Within r²SCAN+D3(BJ)-ATM, TiVMo2O6 [R3] (+3.6% biaxial strain in the (0001) plane) (remark: doubtful: the cells may be in different spin or electronic states, so their differences needn't come from the stated change) is found to have a total magnetic moment per atom of 0.52 μB per atom.

Within r²SCAN, In2GaAlO6 [P-6m2] (+0.8% biaxial strain in the (0001) plane) is found to have a cell volume per atom of 11.3 Å³/atom.